DFT results

HSE06 on r2SCAN+rVV10 geometries gives monoclinic ZrO$_2$, space group P21/c, with Ti substituted on 12.5% of the cation sublattice (cell and ions relaxed to zero stress, single Zr$_{28}$Ti$_4$O$_{64}$ SQS cell) (remark: not checked against measurements) a calculated band gap (counting any defect levels) of 4.61 eV.
r2SCAN+rVV10 gives Al-doped SrTiO$_3$ perovskite with 1 Al on Ti sites and 1 interstitial hydrogen per 8 f.u. (energetically preferred among sampled configurations, mechanically free, P1 structure) (remark: not checked against measurements) a calculated band gap of 2.19 eV.
DFT-r2SCAN gives ZrO$_2$ (Pbcn, SG 60) with tin at 25% of cation sites (cell and ions relaxed to zero stress, single Zr$_{24}$Sn$_8$O$_{64}$ SQS cell) (remark: not checked against measurements) a calculated band gap (counting any defect levels) of 4.41 eV.
HSE06 on r2SCAN+rVV10 geometries gives the InSe monolayer supported on a polar α-In$_2$Se$_3$-like Al$_2$Te$_3$ monolayer (1×1/1×1 stack, matching strain applied to the polar layer, its 6-fold side facing InSe and its polarization P pointing away) (remark: not checked against measurements) a calculated band gap of 1.33 eV.
rev-vdW-DF2 predicts that a 3-layer stack of GaS in AbbA CaaC AbbA stacking (bottom-up stacking notation, uppercase anions) (remark: not checked against measurements) has a calculated band gap of 1.85 eV.
DFT (LDA) predicts that zinc blende Al$_{0.75}$Sc$_{0.25}$N doped with 16.7% La on the cation sites (cell and ions relaxed to zero stress, single Al$_{28}$Sc$_{12}$La$_8$N$_{48}$ SQS cell) (remark: the same calculation in HSE06 missed its lab check) has a calculated band gap (counting any defect levels) of 2.14 eV.
r2SCAN+rVV10 predicts that antipolar orthorhombic (Pbca) Hf0.5Zr0.5O2 with Y on 9.38% of the cation sites and P on 9.38% of the cation sites (stress-free, one quasi-random Hf13Zr13Y3P3O64 cell) (remark: not checked against measurements) has a calculated band gap (counting any defect levels) of 4.01 eV.
HSE06 on r2SCAN+rVV10 geometries predicts that a bilayer of MoSSe (S-Mo-Se from the bottom) in AbA CaC stacking (bottom-up stacking notation, uppercase anions) (remark: not checked against measurements) has a calculated band gap of 1.20 eV.
DFT-HSE06 gives wurtzite Ga0.75Sc0.25N with Lu on 12.5% of the cation sites (stress-free, one quasi-random Ga30Sc12Lu6N48 cell) (remark: this method missed its lab check) a calculated band gap (counting any defect levels) of 3.48 eV.
DFT-r2SCAN predicts that the antipolar Pbca phase of ZrO$_2$ with Mg substituted on 6.25% of the cation sites and 3.12% of the O sites vacant for charge compensation (cell and ions relaxed to zero stress, single Zr$_{30}$Mg$_2$O$_{62}$ SQS cell) (remark: not checked against measurements) has a calculated band gap (counting any defect levels) of 4.16 eV.
HSE06 on r2SCAN+rVV10 geometries gives rutile-structured TiO$_2$ with Ti-site co-substitution of 1 Zn and 2 Sb per 8-f.u. supercell (stress-free orthorhombic cell (Imm2), most stable ordering examined) (remark: not checked against measurements) a calculated band gap of 3.66 eV.
HSE06 on r2SCAN+rVV10 geometries predicts that vacancy-compensated Ge-doped zinc-blende GaN (Ge on 6.25% and vacancies on 2.08% of cation sites) (cell and ions relaxed to zero stress, single Ga$_{44}$Ge$_3$N$_{48}$ SQS cell) (remark: this method missed its lab check) has a calculated band gap (counting any defect levels) of 2.06 eV.
HSE06 on r2SCAN+rVV10 geometries predicts that ZrO$_2$:Cr (Pca2₁, 6.25% cation-site substitution, 1.56% of O sites vacant for charge balance) (cell and ions relaxed to zero stress, single Zr$_{30}$Cr$_2$O$_{63}$ SQS cell) (remark: not checked against measurements) has a calculated band gap (counting any defect levels) of 4.42 eV.
HSE06 on r2SCAN+rVV10 geometries predicts that a 5-layer MoS$_2$ slab with the stacking sequence AbA-BcB-AbA-BaB-AbA (bottom-up stacking notation, uppercase anions) (remark: not checked against measurements) has a calculated band gap of 1.52 eV.
r2SCAN+rVV10 predicts that the (100) 180° DW in the tetragonal phase of KNbO$_3$ (out-of-plane-polarized, biaxial in-plane strain ε$_∥$ = -1%) (remark: not checked against measurements) has a calculated band gap (of a single domain, on the supercell's k-mesh) of 2.08 eV, a calculated band gap (with the walls, on the supercell's k-mesh) of 2.08 eV, a valence band edge relative to a single domain's of 0.00 eV and a conduction band edge relative to a single domain's of -0.01 eV.
HSE06 on r2SCAN+rVV10 geometries gives perovskite-type SrTiO$_3$ (strained (001) film, lattice-matched in plane to SrVO$_3$, I4cm structure) (remark: not checked against measurements) a calculated band gap of 3.71 eV.